{"formula": "BiCrUO6", "sg": "P-31c", "xc": "hybrid DFT (HSE06)", "largest sphere-integrated Cr moment magnitude [μB]": 2.43}
{"formula": "Sr6MgW4O18", "sg": "P1", "xc": "r²SCAN+U", "computed bandgap energy [eV]": 1.6}